DFT results

Q: What does DFT (r2SCAN) give for La3Ni4Si4 [Immm]?
A: The density is 6.24 g/cm³, the energy above competing phases is 11 meV/atom, the cohesive energy is 5.21 eV/atom and the states at Fermi level is 0.78 per eV per atom.

Q: What does DFT (r2SCAN) give for Ni₂TiIn [Fm3̄m]?
A: The density is 8.33 g/cm³, the energy above competing phases is 24 meV/atom, the cohesive energy is 4.45 eV/atom and the states at Fermi level is 0.87 per eV per atom.

Q: What does DFT (r2SCAN) give for NiRh₄Si₂ [R3̄m]?
A: The density is 9.36 g/cm³, the energy above competing phases is 13 meV/atom, the cohesive energy is 5.72 eV/atom and the states at Fermi level is 0.50 per eV per atom.

Q: What does DFT (r2SCAN) give for BaThSb₂ [I4₁/amd]?
A: The density is 6.76 g/cm³, the energy above competing phases is 84 meV/atom and the cohesive energy is 4.47 eV/atom.

Task: estimate the DFT (r2SCAN) result for Fe₅Ge₂ [R3̄m].
Answer: density 8.12 g/cm³, energy above competing phases 81 meV/atom, cohesive energy 4.43 eV/atom and states at Fermi level 0.47 per eV per atom

Task: estimate the r2SCAN+rVV10 result for zincblende beryllium polonide.
Answer: density 7.25 g/cm³, energy above competing phases -105 meV/atom and cohesive energy 3.28 eV/atom
Experiment gives it a density of 7.3 g/cm³ (sphalerite).

Q: What does DFT (r2SCAN) give for CuZn₂InSe₄ [Cm]?
A: The density is 5.48 g/cm³, the energy above competing phases is 24 meV/atom and the cohesive energy is 3.10 eV/atom.

Q: What does r2SCAN+U give for Mg₃NiO₄ [R3̄m]?
A: The density is 4.39 g/cm³ and the energy above competing phases is 12 meV/atom.

Q: What does DFT (r2SCAN) give for Cr₅Si [Cmmm]?
A: The density is 6.50 g/cm³, the energy above competing phases is 44 meV/atom, the cohesive energy is 3.75 eV/atom and the states at Fermi level is 0.78 per eV per atom.

Q: What does DFT (r2SCAN) give for ScRh₂Pb [Fm3̄m]?
A: The density is 11.07 g/cm³, the energy above competing phases is 32 meV/atom, the cohesive energy is 5.08 eV/atom and the states at Fermi level is 0.47 per eV per atom.

Task: estimate the DFT (r2SCAN) result for Ni2SiP [Pmc21].
Answer: density 6.11 g/cm³, energy above competing phases 55 meV/atom, cohesive energy 4.75 eV/atom and states at Fermi level 0.47 per eV per atom

Task: estimate the DFT (r2SCAN) result for TmMn₆InSn₅ [P6̄m2].
Answer: density 7.98 g/cm³, energy above competing phases -6 meV/atom and states at Fermi level 0.55 per eV per atom

Q: What does DFT (r2SCAN) give for Ti5Fe4Sb4 [R3m]?
A: The density is 7.18 g/cm³, the energy above competing phases is 102 meV/atom, the cohesive energy is 4.32 eV/atom and the states at Fermi level is 0.39 per eV per atom.

Task: estimate the DFT (r2SCAN) result for antiperovskite Fe₃SnC.
Answer: density 8.17 g/cm³, energy above competing phases 172 meV/atom, cohesive energy 4.80 eV/atom and states at Fermi level 0.42 per eV per atom

Q: What does r2SCAN+rVV10 give for Mg₃SiO₄F₂ norbergite?
A: The density is 3.23 g/cm³, the energy above competing phases is -5 meV/atom and the cohesive energy is 5.71 eV/atom.
In the lab, Mg3SiO4F2 (Pnma) shows a density of 3.194 g/cm³ (norbergite, 298 K, X-ray diffraction).

Q: What does DFT (r2SCAN) give for YPdZn [Pnma] (NSP calculation)?
A: The density is 7.44 g/cm³, the cohesive energy is 4.00 eV/atom and the states at Fermi level is 0.468 per eV per atom.